Simulation summary

Calculations on surface decomposition of SiF2CH3* to SiFCH3* + F* on the Si termination of CoSi2(111) with r2SCAN+rVV10//rev-vdW-DF2 (remark: the same calculation in rev-vdW-DF2 missed its lab check) yield an activation barrier relative to the adsorbed reactant of 0.46 eV.
Calculations on gaseous Y(NH2) (name: amidoyttrium) with binary-encounter-Bethe (BEB) theory on Hartree-Fock orbitals with an ωB97M-V threshold (remark: not checked against measurements; Hartree-Fock's electronic state may differ from DFT's) yield a maximum total electron ionization cross section σ_max of 9.09 Å² and an electron energy at the ionization cross section maximum of 48 eV.
Calculations on the reaction Si-H* + MoOCl4 → Si-(MoOCl4·H)* on H-terminated 4H-SiC(0001) (one H per surface Si atom) (supercell area 0.98 nm², p_gas = 10 Pa) with transition-state theory on rev-vdW-DF2//r2SCAN+rVV10 (remark: this method missed its lab check on sticking probabilities; on the hexagonally stacked one of this polytype's two terraces) yield a log10 kr (reverse reaction, kr in s⁻¹) at 250 °C of -1.0.
Calculations on a (001)-oriented SrRuO3/P4mm-PbTiO3/SrRuO3 heterostructure with SrO-terminated electrodes under short-circuit boundary conditions (17 cation layers, TiO2-terminated, -2% biaxial strain, cubic perovskite SrRuO3 strained to match the film, abrupt interfaces, single domain) with r2SCAN+rVV10 (remark: not checked against measurements; carriers spilled into the film in r2SCAN+rVV10, so barriers and fields reflect a pinned band edge, not the interface) yield a thickness-direction zero-field polarization of the structure midway through the film of 75.4 μC/cm².